{"formula": "delafossite CuAlO₂", "sg": "R3̄m", "xc": "DFT (r2SCAN)", "calculated E_gap [eV]": 2.25}